Computed values

monoclinic HfO2 [P21/c], Ti on Hf's site next to a vacancy of O, charge +1, spin 1/2, on the O site with 3 Hf at a mean 2.08 Å, about C1 symmetry, nucleus: O with 2 Hf at 2.00 to 2.10 Å and 1 Ti at 2.11 Å, 2.11 Å from the atom with the most spin
functional: HSE06 hybrid DFT
p-projected spin magnetization within the atom's PAW sphere: -0.004 electrons

alpha-quartz silicon(IV) oxide, complex of a substitutional boron impurity at the silicon site and a substitutional carbon impurity at the oxygen site, charge -1, spin 1, about C1 symmetry, nucleus: O with 2 Si at 1.60 to 1.63 Å, 2.78 Å from the atom with the most spin
functional: HSE06 hybrid DFT
p-projected spin magnetization within the atom's PAW sphere: 0.019 electrons

anatase titanium(IV) oxide, substitutional iron impurity at the titanium site, charge -2, spin 2, about D2d symmetry, nucleus: O with 2 Ti at 1.87 to 1.88 Å and 1 Fe at 2.11 Å, 2.11 Å from the atom with the most spin, mean of 2 alike
functional: HSE06 hybrid DFT
p-projected spin magnetization within the atom's PAW sphere: 0.042 electrons

beta-trisilicon tetranitride, missing nitrogen atom, charge 0, spin 1/2, on the N site with 3 Si at a mean 1.73 Å, about Cs symmetry, nucleus: N with 3 Si at 1.73 Å, 4.37 Å from the atom with the most spin, mean of 2 alike
functional: HSE06 hybrid DFT
p-projected spin magnetization within the atom's PAW sphere: 0.003 electrons

α-aluminum(III) oxide [R-3c], complex of a substitutional nitrogen impurity at the oxygen site and hydrogen at an interstitial site, charge +1, spin 1/2, about C1 symmetry, nucleus: O with 4 Al at 1.87 to 1.99 Å, 2.55 Å from the atom with the most spin
functional: HSE06 hybrid DFT
p-projected spin magnetization within the atom's PAW sphere: 0.073 electrons

ordered Hf0.5Zr0.5O2 [Pc], substitutional titanium impurity at the hafnium site, polar orthorhombic phase, Hf and Zr in alternate (001) planes, charge +1, spin 1/2, about C1 symmetry, nucleus: O with 2 Hf at 2.06 to 2.12 Å and 1 Zr at 2.18 Å, 2.72 Å from the atom with the most spin
functional: HSE06 hybrid DFT
remark: a lower, rearranged state exists
p-projected spin magnetization within the atom's PAW sphere: 0.032 electrons

Si2N2O [Cmc21], vacancy of O next to a vacancy of Si, charge -3, spin 1/2, about C1 symmetry, nucleus: N with 3 Si at 1.72 to 1.74 Å, 1.74 Å from the atom with the most spin
functional: HSE06 hybrid DFT
p-projected spin magnetization within the atom's PAW sphere: 0.039 electrons

beta-gallium sesquioxide, substitutional chromium impurity at the gallium site, charge +1, spin 1, on the Ga site with 6 O at a mean 2.00 Å, about Cs symmetry, nucleus: O with 2 Ga at 1.86 to 2.01 Å and 1 Cr at 1.88 Å, 1.88 Å from the atom with the most spin, mean of 2 alike
functional: HSE06 hybrid DFT
p-projected spin magnetization within the atom's PAW sphere: -0.009 electrons

wurtzite zinc monoxide, substitutional phosphorus impurity at the oxygen site, charge 0, spin 1/2, about C1 symmetry, nucleus: O with 4 Zn at 1.96 to 1.99 Å, 3.29 Å from the atom with the most spin
functional: HSE06 hybrid DFT
p-projected spin magnetization within the atom's PAW sphere: 0.026 electrons

rock-salt magnesium monoxide, substitutional carbon impurity at the oxygen site, charge +3, spin 1/2, about Cs symmetry, nucleus: O with 1 C at 1.43 Å and 5 Mg at 2.11 to 2.41 Å, 1.43 Å from the atom with the most spin, mean of 2 alike
functional: HSE06 hybrid DFT
remark: this charge is never the stable one
p-projected spin magnetization within the atom's PAW sphere: 0.071 electrons

baddeleyite (zirconium(IV) oxide), carbon at an interstitial site, charge -1, spin 1/2, about C1 symmetry, nucleus: O with 4 Zr at 2.13 to 2.34 Å, 2.62 Å from the atom with the most spin
functional: HSE06 hybrid DFT
remark: this charge is never the stable one
p-projected spin magnetization within the atom's PAW sphere: 0.012 electrons

InGaZnO4 [P2/m], Li on Zn's site next to N on O's site, Ga and Zn ordered in rows, charge +1, spin 1/2, on the O site with 2 Ga and 2 Zn at a mean 2.03 Å, about C1 symmetry, nucleus: O with 1 N at 1.35 Å and 1 In at 2.16 Å, 1.35 Å from the atom with the most spin
functional: HSE06 hybrid DFT
remark: this charge is never the stable one
p-projected spin magnetization within the atom's PAW sphere: 0.296 electrons

wurtzite aluminium nitride, carbon at an interstitial site, charge +3, spin 1/2, about C3v symmetry, nucleus: N with 4 Al at 1.85 to 1.92 Å, 4.54 Å from the atom with the most spin, mean of 3 alike
functional: HSE06 hybrid DFT
remark: this charge is never the stable one; a lower, rearranged state exists
p-projected spin magnetization within the atom's PAW sphere: 0.005 electrons

wurtzite gallium mononitride, gallium–nitrogen divacancy, charge +1, spin 1/2, about C1 symmetry, nucleus: N with 3 Ga at 1.85 to 1.87 Å, 3.45 Å from the atom with the most spin, mean of 2 alike
functional: HSE06 hybrid DFT
p-projected spin magnetization within the atom's PAW sphere: 0.021 electrons

c-diindium trioxide, substitutional iron impurity at the indium site, charge +1, spin 2, on the In site with 6 O at a mean 2.19 Å, about C2 symmetry, nucleus: O with 3 In at 2.14 to 2.22 Å and 1 Fe at 2.15 Å, 2.15 Å from the atom with the most spin, mean of 2 alike
functional: HSE06 hybrid DFT
p-projected spin magnetization within the atom's PAW sphere: 0.106 electrons